DFT results

| crystal | system | method | remark | result |
|---|---|---|---|---|
| clean NiSi(010) (Pnma setting, b the shortest axis) | surface Ni atom (bonded to 4 Si, and to Br and Ti of the adsorbate; 0.3 Å above the adsorbate-free surface's top heavy atom; one of 2 alike) beside reacted TiBr4 (split into Br3Ti (on Ni and Si) and Br (on Si)), coverage 0.89 × 10¹⁴ cm⁻² | r²SCAN ΔSCF on r²SCAN+rVV10 geometries | its lab check passed, but had no case like this; the thin slab distorts; the surface is metastable, as it has a lower form; its calibration, in a metal, may not carry over; other products may be lower | Ni 2p3/2 BE (vs. E_F, one-point calibration to experiment) 852.79 eV |
| hydroxylated monoclinic HfO2(-111), with 2.3 terminal OH and 2.3 bridging OH per nm² | Ni atom (in C3NiO3; bonded to 3 C, and to O of the surface) of the adsorbed product of the step Ni(CO)4 → Ni(CO)3* + CO, coverage 0.76 per nm² | PBEsol ΔSCF on r²SCAN+rVV10 geometries | its lab check passed, but had no case like this; its calibration, in a metal, may not carry over; the product may have lower forms; less sure for a transition metal in a compound | Ni 2p3/2 core-level binding energy (CLBE, from the surface's pre-adsorption vacuum level, aligned to one measured peak) 859.76 eV |
| bare Ni(111) | surface Ni atom (bonded to 9 Ni, and to Cl of the adsorbate; level with the adsorbate-free surface's top heavy atom; one of 3 alike) beside reacted MoO2Cl2 (split into ClMoO2 (on Ni) and Cl (on Ni)), coverage 1.20 per nm² | r²SCAN ΔSCF on r²SCAN+rVV10 geometries | its lab check passed, but had no case like this; its calibration, in a metal, may not carry over; other products may be lower; about the mean of a spin-split line | Ni 2p3/2 BE (vs. E_F, one-point calibration to experiment) 851.93 eV |